Simulation summary

Q: What does DFT (r2SCAN) give for interstitial H in non-crystalline Ga-Sn oxide of metal ratio Ga:Sn = 1:1 (charge state -1, H bonded to Ga (1.54 Å), closest O 2.35 Å away from H) (remark: a learned potential made the glass; this method's wavenumbers just missed their lab check)?
A: The maximum harmonic vibrational wavenumber of H is 1986 cm^-1 and the q$_{Bader}$(H) is -0.39 e.

Q: What does DFT (r2SCAN) give for H_O (one H on an O site) in amorphous In-Sn-Zn oxide with In:Sn:Zn = 4:1:1 (charge state q = -1, hydrogen forming 1.69 and 1.81 Å bonds to Zn and a bond of 2.07 Å to In, with its nearest O at 2.54 Å) (remark: a learned potential made the glass; this method's wavenumbers just missed their lab check)?
A: The maximum harmonic vibrational wavenumber of H is 1383 cm^-1 and the q$_{Bader}$(H) is -0.46 e.

Task: estimate the DFT (r2SCAN) result for H interstitial in amorphous In-Al-Zn-O (In:Al:Zn = 3:1:2) (charge -1, H coordinated by In at 1.73 Å and Zn at 1.94 Å, nearest-neighbour O of H at 2.28 Å) (remark: a learned potential made the glass; this method's wavenumbers just missed their lab check).
Answer: maximum harmonic vibrational wavenumber of H 1769 cm^-1 and q$_{Bader}$(H) -0.39 e

Task: estimate the DFT (r2SCAN) result for interstitial H in non-crystalline In-Nb oxide of metal ratio In:Nb = 5:1 (q = -1, d(H–In) = 1.91 Å, 1.99 Å, d$_{min}$(H···O) = 2.52 Å) (remark: a learned potential made the glass; this method's wavenumbers just missed their lab check).
Answer: maximum harmonic vibrational wavenumber of H 1321 cm^-1 and q$_{Bader}$(H) -0.45 e

Q: What does DFT (r2SCAN) give for substitutional H on an O site in amorphous In-Ga-Sn-Zn oxide, In:Ga:Sn:Zn = 2:1:1:2 (charge -1, H coordinated by Ga at 1.62 Å and Sn at 1.86 Å, nearest-neighbour O of H at 2.54 Å) (remark: a learned potential made the glass; this method's wavenumbers just missed their lab check)?
A: The maximum harmonic vibrational wavenumber of H is 2005 cm^-1 and the q$_{Bader}$(H) is -0.49 e.

Task: estimate the DFT (r2SCAN) result for an O vacancy holding one H in amorphous In-Ga-Zn oxide (In:Ga:Zn = 3:1:1) (charge -1, with H bonded to Zn at 1.60 Å, Zn at 1.68 Å, and 2.60 Å from the nearest O) (remark: a learned potential made the glass; this method's wavenumbers just missed their lab check).
Answer: maximum harmonic vibrational wavenumber of H 1904 cm^-1 and q$_{Bader}$(H) -0.45 e

Task: estimate the DFT (r2SCAN) result for an O vacancy holding one H in amorphous Sn-Zn oxide (Sn:Zn = 1:2) (charge +1, with H bonded to Zn at 1.73 Å, Sn at 1.99 Å, and 2.50 Å from the nearest O) (remark: a learned potential made the glass; this method's wavenumbers just missed their lab check).
Answer: maximum harmonic vibrational wavenumber of H 1310 cm^-1 and q$_{Bader}$(H) -0.46 e